{"formula": "Ru(0001) surface with a 1/4 ML p(2×2) oxygen adlayer in hcp hollow sites", "case": "surface Ru atom (bonded to 9 Ru, and to O and C of the adsorbate; 1.2 Å below the adsorbate-free surface's top heavy atom; one of 2 alike) beside reacted W(CO)6 (split into C5O5W (on Ru) and CO (on Ru)), coverage 0.99 per nm²", "xc": "RPBE ΔSCF on r2SCAN+rVV10 geometries", "remark": "its lab check passed, but had no case like this; other products may be lower", "Ru 3d5/2 core-electron binding energy (CEBE) from EF on a scale anchored to one measured line [eV]": 279.84, "Ru 3d5/2 core-level shift with respect to the substrate line [eV]": -0.15}
{"formula": "clean (110)-oriented RuAl surface", "case": "surface Ru atom (bonded to 6 Al and 4 Ru, and to 2 Cl of the adsorbate; 0.2 Å above the adsorbate-free surface's top heavy atom) beside reacted GeCl4 (split into ClGe (on Ru) and 3 × Cl (on Al and Ru)), coverage 1.00 per nm²", "xc": "RPBE ΔSCF on r2SCAN+rVV10 geometries", "remark": "its lab check passed, but had no case like this; its calibration, in a metal, may not carry over; other products may be lower", "Ru 3d5/2 core-electron binding energy (CEBE) from EF on a scale anchored to one measured line [eV]": 278.93}